{"compound": "GdIr2Si2", "space_group": "P4/nmm", "system": "partner: sapphire(0001), face: (1 0 0)", "method": "a learned potential, on a structure that it relaxed and DFT didn't", "work of adhesion to sapphire(0001) by a learned potential, on a structure that it relaxed and DFT didn't [J/m²]": 1.52, "wetting ratio with sapphire(0001) by a learned potential, on a structure that it relaxed and DFT didn't": 0.36, "energy of the interface with sapphire(0001) by a learned potential, on a structure that it relaxed and DFT didn't [J/m²]": 2.57}
{"compound": "film of Ba4As2O(001) on Sb2S3(100)", "method": "r2SCAN+rVV10 with HSE06 band edges", "valence offset (film less substrate) [eV]": 1.33, "conduction offset (film less substrate) [eV]": 0.683}
{"compound": "As2Se3(010)/Ba3P4(110)", "method": "r2SCAN+rVV10", "work of separation [J/m²]": 0.657, "shortest distance across [Å]": 2.34, "interface dipole [eV]": 1.74}
{"compound": "P63/mmc Ti3Al(10-10) on Pm-3m HoRh(100), fit 4", "method": "r2SCAN+rVV10", "work of separation [J/m²]": 4.72, "shortest distance across [Å]": 2.35, "contact potential [eV]": -0.573}
{"compound": "YB2(11-20) contact on AlF3(11-20), lattice match 4", "method": "r2SCAN+rVV10 with HSE06 band edges", "remark": "this method failed a lab check: a barrier's change between two metals on one substrate", "electron barrier [eV]": 2.27, "hole barrier [eV]": 8.48}
{"compound": "Tm(10-10)/LaCuO2(01-12)", "method": "r2SCAN+rVV10", "shortest distance across [Å]": 2.11, "interface dipole [eV]": 1.42}
{"compound": "Sn(100) contact on cubic GeTe(110)", "method": "r2SCAN+rVV10 with HSE06 band edges", "remark": "this method failed a lab check: a barrier's change between two metals on one substrate", "electron barrier [eV]": 0.286, "hole barrier [eV]": -0.00466}
{"compound": "Fm-3m PrH2(111) on Pmc21 AlGaN2(010) [wurtzite (10-10)]", "method": "r2SCAN+rVV10", "remark": "this method failed a lab check: work of separation", "work of separation [J/m²]": 1.67}
{"compound": "film of Sb2S3(100) on orthorhombic BaTiO3(010)", "method": "r2SCAN+rVV10 with HSE06 band edges", "valence offset (film less substrate) [eV]": 1.64, "conduction offset (film less substrate) [eV]": -0.0897}
{"compound": "bilayer with Cu2WS4 on top of phosphorene", "method": "HSE06 with r2SCAN's spin-orbit shift", "theoretical lower sheet's gap [eV]": 1.55, "theoretical upper sheet's gap [eV]": 2.48}
{"compound": "P42/mnm MoO2(100) on I41/amd Mg2NF(101), fit 2", "method": "r2SCAN+rVV10 with HSE06 band edges", "remark": "this method failed a lab check: a barrier's change between two metals on one substrate", "electron barrier [eV]": 2.99, "hole barrier [eV]": 0.679}
{"compound": "film of Mg2V2O7(010) on GeAsSe(001)", "method": "r2SCAN+rVV10 with HSE06 band edges", "valence offset (film less substrate) [eV]": -2.58, "conduction offset (film less substrate) [eV]": -0.636}
{"compound": "amorphous Sc0.7Sn0.3O1.65 on 4H-SiC", "method": "dielectric-dependent PBE0", "remark": "a learned potential made the glass", "theoretical insulator gap [eV]": 4.63}
{"compound": "monolayer α-In2Se3 (octahedral In down) on HfTe2", "method": "r2SCAN+rVV10 with HSE06 band edges", "remark": "this method failed a lab check: a barrier's change between two contacts, against spectra", "electron barrier [eV]": -0.133, "hole barrier [eV]": 1.67}
{"compound": "In(101)/Ta-terminated tungsten carbide-structured TaN(10−11)", "method": "r2SCAN+rVV10", "work of separation [J/m²]": 2.68, "work of adhesion (at most twice the metal's surface energy) [J/m²]": 1.03, "contact angle [degrees]": 0, "spacing [Å]": 2.47}
{"compound": "Ca2SiO4(010)/trigonal SiO2(10-10), lattice match 3", "method": "r2SCAN+rVV10", "shortest distance across [Å]": 1.63}
{"compound": "CuSe2(010) contact on RbO(011)", "method": "r2SCAN+rVV10 with HSE06 band edges", "remark": "this method failed a lab check: a barrier's change between two metals on one substrate", "electron barrier [eV]": 2.67, "hole barrier [eV]": 0.831}
{"compound": "α-FeSi2/CdSe(10-10) contact", "method": "r2SCAN with HSE06 band edges", "remark": "this method failed a lab check: a barrier's change between two contacts on one III–V crystal; this method failed a lab check: a barrier's change between two nitrides or other such compounds on Si or Ge", "electron barrier [eV]": 0.355, "hole barrier [eV]": 1.06}
{"compound": "ordered InSb0.5P0.5(102) surface", "space_group": "I-42d, No. 122", "method": "r2SCAN+rVV10", "surface energy [J/m2]": 0.7}
{"compound": "W(110) on HfO2(100) (polar orthorhombic hafnia structure)", "method": "r2SCAN+rVV10", "spacing [Å]": 1.52}
{"compound": "R-3m MgCN2(11-20) on R-3 CaPtF6(10-11)", "method": "r2SCAN+rVV10", "work of separation [J/m²]": 0.852, "shortest distance across [Å]": 2.03, "interface dipole [eV]": 0.0202}
{"compound": "Rh(111)/BaSiO3(001)", "method": "r2SCAN+rVV10", "shortest distance across [Å]": 2.16, "interface dipole [eV]": 2.26}
{"compound": "film of SnS2(0001) on YPtSb(110)", "method": "r2SCAN+rVV10 with HSE06 band edges", "valence offset (film less substrate) [eV]": -2.13, "conduction offset (film less substrate) [eV]": -0.488}
{"compound": "bilayer with ZrNBr on top of In2Se3-tet", "method": "HSE06 with r2SCAN's spin-orbit shift", "theoretical lower sheet's gap [eV]": 1.50, "theoretical upper sheet's gap [eV]": 2.58}
{"compound": "P4/mbm V3B2(110) on Pnma SrCaSi(001)", "method": "r2SCAN+rVV10", "shortest distance across [Å]": 2.11, "interface dipole [eV]": 3.19}
{"compound": "SrAu2Al2", "space_group": "I4/mmm, No. 139", "method": "r²SCAN", "bulk modulus [GPa]": 77}
{"compound": "Mg(0001)/BaTe(100)", "method": "r2SCAN+rVV10", "shortest distance across [Å]": 3.01, "interface dipole [eV]": 0.868}
{"compound": "P21/c MoO2(010) on F-43m AlP(110)", "method": "r2SCAN+rVV10", "shortest distance across [Å]": 1.69, "interface dipole [eV]": 0.706}
{"compound": "Rh(110)/TiNb3O6(10-11)", "method": "r2SCAN+rVV10", "shortest distance across [Å]": 2.03, "interface dipole [eV]": 0.0769}
{"compound": "In(110)/Li2Te(111)", "method": "r2SCAN+rVV10", "remark": "this method failed a lab check: work of separation", "work of separation [J/m²]": 0.378}
{"compound": "Ag(110)/ZnAl2S4(110)", "method": "r2SCAN+rVV10", "shortest distance across [Å]": 2.44, "interface dipole [eV]": -0.545}
{"compound": "film of CaTe(100) on RuTe2(100)", "method": "r2SCAN+rVV10 with HSE06 band edges", "valence offset (film less substrate) [eV]": 0.141, "conduction offset (film less substrate) [eV]": 1.46}